{"compound": "Ru4FeGa5(110) surface", "space_group": "P4/mmm", "system": "thickness t = 6.3 Å", "method": "DFT (r2SCAN)", "density of states within about 0.2 eV of the Fermi level [states/eV per atom]": 0.674, "spin polarisation near the Fermi level [%]": -33.65, "largest spin moment on one atom [μB]": 3.056}